Crystal & Space group & System & Method & Remark & Result \\
\hline
ordered Hf$_{0.5}$Zr$_{0.5}$O$_2$ & Pc & scandium-silicon pair (ScHf–SiHf), polar orthorhombic phase, Hf and Zr in alternate (001) planes, charge 0, spin 1/2, about C1 symmetry, nucleus: Sc with 7 O at 2.04 to 2.80 Å, part of the defect, 2.8 Å from the atom with the most spin & r2SCAN on HSE06 geometries & not checked against measurements; a lower, rearranged state exists & nuclear quadrupole coupling constant of ⁴⁵Sc -20.6 MHz \\
aluminum nitride (AlN) & - & calcium-scandium pair (CaAl–ScAl), charge +1, spin 1, about Cs symmetry, nucleus: Sc with 4 N at 2.02 to 2.08 Å, part of the defect, 4.7 Å from the atom with the most spin & DD-PBE0 on HSE06 geometries & not checked against measurements & nuclear quadrupole coupling constant of ⁴⁵Sc -12.9 MHz \\
gallium nitride (GaN) & - & boron-scandium pair (BGa–ScGa), charge +1, spin 1/2, about Cs symmetry, nucleus: Sc with 4 N at 2.05 to 2.16 Å, part of the defect, 3.17 Å from the atom with the most spin & r2SCAN on HSE06 geometries & not checked against measurements & nuclear quadrupole coupling constant of ⁴⁵Sc -11.4 MHz \\
ferroelectric orthorhombic hafnia & - & nitrogen-scandium pair (NO–ScHf), charge +1, spin 1/2, on the O site with 3 Hf at a mean 2.10 Å, about C1 symmetry, nucleus: Sc with 6 O at 1.99 to 2.27 Å and 1 N at 2.08 Å, part of the defect, 2.08 Å from the atom with the most spin & HSE06 & not checked against measurements; the electron may be partly the host's own & nuclear quadrupole coupling constant of ⁴⁵Sc 24.7 MHz; quadrupole asymmetry parameter 0.39 \\